rev-vdW-DF2 run on EtOH adsorbed on bare TiN(111), ending in Ti, intact molecule, surface coverage 1.08 nm^-2 (remark: at best metastable, as a reacted form is lower in r2SCAN+rVV10) finished: shortest bond from adsorbate O to surface Ti = 2.30 angstrom